First-principles data

Q: What does SOGGA give for Ni at the Co position (Ni_Co) in Ru3CoRh2Al6 intermetallic in Cmmm, No. 65 (substituted fraction x = 1/4)?
A: The substitution energy is -0.32 eV.

Task: estimate the r2SCAN+D3(BJ)-ATM result for B substituting for C in TiNb4C4 in I4/m (1 in 16).
Answer: substitution energy 0.32 eV

Task: estimate the optB88-vdW result for Ag at the Zn position (Ag_Zn) in Mg5Zn intermetallic in Pmmm, No. 47 (substituted fraction x = 1/12) (remark: doubtful: it includes the strain energy of another functional's geometry).
Answer: substitution energy -0.22 eV

Task: estimate the r2SCAN+rVV10 result for Zn at the Al position (Zn_Al) (site 2 of 2) in Al2 As3 Ga3 P2 in Cm, No. 8 (substituted fraction x = 1/6).
Answer: substitution energy 1.35 eV

Task: estimate the DFT-PBEsol result for S at the Sb position (S_Sb) (site 6 of 8) in ordered In0.75Ga0.25Sb in Cm, No. 8 (substituted fraction x = 1/24) (remark: doubtful).
Answer: substitution energy -0.52 eV

Q: What does DFT (LDA) give for Cl at the S position (Cl_S) (site 1 of 5) in Pt1 S5 Se3 Sn3 in Pm, No. 6 (substituted fraction x = 1/10) (remark: doubtful: it includes the strain energy of another functional's geometry)?
A: The substitution energy is -0.67 eV.

Q: What does DFT-HSE06 give for P substituting for Te (site 1 of 6) in MgCd3Hg2Te6 in P1 (1 in 12) (remark: doubtful: it includes the strain energy of another functional's geometry)?
A: The substitution energy is 2.08 eV.

Task: estimate the DFT-HSE06 result for Hf substituting for Ru in RuO2 in Pa-3 (1 in 8).
Answer: substitution energy -6.19 eV

Q: What does r2SCAN+rVV10 give for Cu at the Fe position (Cu_Fe) in FeCo2 intermetallic in P-3m1, No. 164 (substituted fraction x = 1/12) (remark: doubtful: it includes the strain energy of another functional's geometry)?
A: The substitution energy is 0.75 eV.

Task: estimate the DFT-PBEsol result for Se at the As position (Se_As) (site 3 of 4) in Al2 As7 Ga6 Sb1 in Pmm2, No. 25 (substituted fraction x = 1/14).
Answer: substitution energy 0.36 eV

Task: estimate the DFT-HSE06 result for Ge substituting for Si (6-fold site) in Fe3Al2Si3 in P-1 (1 in 12).
Answer: substitution energy 0.64 eV

Q: What does DFT-r2SCAN give for Co at the Si position (Co_Si) (next to 2 Si and 6 Zr) in zirconium silicide ZrSi2 in C2/c, No. 15 (substituted fraction x = 1/20)?
A: The substitution energy is 1.01 eV.

Q: What does PET-MAD-S 1.6 (machine-learned potential) give for Ga at the Al position (Ga_Al) (next to 2 Al and 6 Au) in La2Au7Al3 intermetallic in P2/m, No. 10 (substituted fraction x = 1/6)?
A: The substitution energy is 0.31 eV.

Q: What does DFT-r2SCAN give for Cu at the Ni position (Cu_Ni) (site 1 of 2) in RhNi3Al4 intermetallic in P4/mmm, No. 123 (substituted fraction x = 1/12)?
A: The substitution energy is 0.83 eV.

Task: estimate the MACE-MPA-0 (machine-learned potential) result for P substituting for N in Ti6CN2 in P42/mnm (1 in 8).
Answer: substitution energy 2.65 eV

Q: What does r2SCAN+D3(BJ) give for Cl at the O position (Cl_O) in lanthanum titanium oxide LaTiO3 in R-3c, No. 167 (substituted fraction x = 1/18)?
A: The substitution energy is 4.58 eV.

Task: estimate the SevenNet-l3i5 (machine-learned potential) result for Ge at the Al position (Ge_Al) in lead aluminum tantalum oxide Pb2AlTaO6 in R-3, No. 148 (substituted fraction x = 1/4).
Answer: substitution energy 4.03 eV

Q: What does DFT-PBEsol give for Cd at the Ga position (Cd_Ga) in Ga2Al intermetallic in P4/mmm, No. 123 (substituted fraction x = 1/36)?
A: The substitution energy is 0.22 eV.

Q: What does DFT (LDA) give for Mg at the Ga position (Mg_Ga) (next to 3 As and 1 P) in Al1 As2 Ga2 P1 in C2, No. 5 (substituted fraction x = 1/12) (remark: doubtful: it includes the strain energy of another functional's geometry)?
A: The substitution energy is 0.61 eV.

Q: What does DFT-HSE06 give for Be at the Al position (Be_Al) (site 3 of 3) in Al6 As5 Sb1 in P-4m2, No. 115 (substituted fraction x = 1/12) (remark: doubtful)?
A: The substitution energy is 1.06 eV.

Task: estimate the SevenNet-0 (machine-learned potential) result for Si at the Al position (Si_Al) in calcium aluminum selenide CaAl2Se4 in Cccm, No. 66 (substituted fraction x = 1/12).
Answer: substitution energy 1.08 eV

Task: estimate the DFT-r2SCAN result for Cl substituting for Se (site 3 of 3) in Pb4SnS2Se3 in R3m (1 in 12).
Answer: substitution energy -0.21 eV

Q: What does MACE-MPA-0+D3(BJ) (machine-learned potential) give for S at the O position (S_O) (4-fold site) in Al2 F2 K2 O3 in C2/m, No. 12 (substituted fraction x = 1/12)?
A: The substitution energy is 3.22 eV.

Task: estimate the r2SCAN+rVV10 result for Zr at the Ta position (Zr_Ta) (site 2 of 2) in orthorhombic Ta3N5 (substituted fraction x = 1/18).
Answer: substitution energy 0.58 eV